First-principles data

With WC, we obtain for a sheet of HfZrO4 an EA of 3.76 eV.
With GGA-PBE, we obtain for a nanosheet of Zr2S2SeTe (+1.5% biaxial strain in its plane) an EA of 4.94 eV.
Calculations on a nanosheet of Sn2SbPCl2 with r²SCAN (remark: doubtful) yield an EA of 4.29 eV.
Calculations on a nanosheet of molybdenum diselenide (+2% uniaxial strain in its plane, at right angles to a shortest lattice vector) with GGA-PBE yield an EA of 4.00 eV.
Calculations on a nanosheet of TiSn2S3Se3 with DFT-LDA (remark: doubtful) yield an EA of 6.32 eV.
Calculations on a nanosheet of In6TeSSe4 (+1.6% uniaxial strain in its plane, at right angles to a shortest lattice vector) with GGA-PBEsol (remark: doubtful) yield an EA of 4.29 eV.
Calculations on a sheet of In2SeS (+4% uniaxial strain in its plane, at right angles to a shortest lattice vector) with GGA-PBEsol yield an EA of 4.61 eV.
Calculations on a sheet of GeTe with rSCAN yield an EA of 3.36 eV.
Calculations on a nanosheet of germanium selenide (-0.5% biaxial strain in its plane) with GGA-PBE (remark: doubtful) yield an EA of 3.32 eV.
Calculations on a sheet of Sn2SSe3 with GGA-PBEsol (remark: doubtful) yield an EA of 5.23 eV.
Calculations on a sheet of SnSe (on the lattice of GeSe) with GGA-PBEsol yield an EA of 3.21 eV.
With PBE+D3(BJ), we obtain for a sheet of InOCl an EA of 5.13 eV.
With GGA-PBE, we obtain for a nanosheet of tungsten ditelluride (-0.8% uniaxial strain in its plane, at right angles to a shortest lattice vector) an EA of 3.66 eV.
Calculations on a nanosheet of chromium sulfide bromide with HSE yield an EA of 4.88 eV.
With r²SCAN, we obtain for a sheet of GeSb2STe3 (+3% uniaxial strain in its plane, at right angles to a shortest lattice vector) (remark: doubtful) an EA of 4.71 eV.
With GGA-PBEsol, we obtain for a nanosheet of HfTe2I2 an EA of 4.22 eV.
With GGA-PBEsol, we obtain for a nanosheet of zirconium molybdate (+0.8% uniaxial strain in its plane, at right angles to a shortest lattice vector) an EA of 5.55 eV.
Calculations on a nanosheet of Bi4S3Te3 (+3% uniaxial strain in its plane, at right angles to a shortest lattice vector, other dimensions held) with DFT-LDA (remark: doubtful) yield an EA of 4.76 eV.
With PBE0@PBE, we obtain for a nanosheet of Sn2ZrPtS4Se4 an EA of 4.95 eV.
With rev-vdW-DF2, we obtain for a nanosheet of PtSSe (remark: doubtful) an EA of 4.23 eV.
With GGA-PBEsol, we obtain for a nanosheet of WMo2S4TeSe (remark: doubtful) an EA of 3.58 eV.
With GGA-PBE, we obtain for a sheet of TiSn2Se6 (+3% uniaxial strain along a shortest lattice vector) an EA of 5.69 eV.
Calculations on a nanosheet of La2O2Sb2Se3S with DFT-LDA (remark: doubtful) yield an EA of 5.02 eV.
With GGA-PBE, we obtain for a nanosheet of In6TeS5 (+0.75% uniaxial strain along a shortest lattice vector) (remark: doubtful) an EA of 4.41 eV.
Calculations on a nanosheet of SnZnSSe with GGA-PBEsol (remark: doubtful) yield an EA of 4.73 eV.
Calculations on a nanosheet of ZrPtSe4 with r²SCAN yield an EA of 5.05 eV.
Calculations on a nanosheet of In3GaSe3S (+0.75% biaxial strain in its plane) with DFT-LDA yield an EA of 4.54 eV.
With PBE+D3(BJ), we obtain for a nanosheet of Sb2SSeI2 (+1.5% biaxial strain in its plane) an EA of 4.39 eV.
With revPBE+D3(BJ), we obtain for a nanosheet of Ga2SeS (remark: doubtful) an EA of 3.66 eV.
With GGA-PBEsol, we obtain for a sheet of WMoS2Te2 (+1.2% biaxial strain in its plane) an EA of 3.89 eV.
Calculations on a nanosheet of InGaSe2 (+1.5% biaxial strain in its plane) with GGA-PBEsol (remark: doubtful) yield an EA of 4.44 eV.
Calculations on a nanosheet of In4Te2SeS with GGA-PBE (remark: doubtful) yield an EA of 4.35 eV.